Q: What does PBEsol ΔSCF on r2SCAN+rVV10 geometries give for a surface Al atom (bonded to 4 O, and to O of the adsorbate; 1.7 Å below the adsorbate-free surface's top heavy atom) beside intact adsorbed Hf(OtBu)4 on a-Al2O3 (7.2 OH/nm²) (adsorption density 0.45 nm⁻²) (remark: its lab check passed, but had no case like this; one small patch, and a learned potential made the glass; the surface is metastable, as it has a lower form; partly dissociated, with a bond stretched by over 18%; a bond of the surface opens)?
A: The Al 2p3/2 relative binding energy (substrate line set to zero) is 0.39 eV.

Q: What does r2SCAN on HSE06 geometries give for a defect pair of In-site Ti and O-site N in bixbyite In2O3 (charge +3, spin 1/2, on the In site with 6 O at a mean 2.19 Å, about C1 symmetry, nucleus: N with 1 O at 1.34 Å, 1 Ti at 1.97 Å and 1 In at 2.52 Å, part of the defect and with the most spin)?
A: The ¹⁴N nuclear quadrupole coupling constant is -5.51 MHz and the spin-up minus spin-down electron count in the atom's Voronoi cell is 0.632 electrons.